Calculated properties

GaAl2N2P (P3m1, trigonal), -2.25% uniaxial strain along [11-20] by r2SCAN meta-GGA (remark: doubtful) → electron-phonon mass enhancement parameter λ 0.138, electron mean free path λ (300 K) 45.92 nm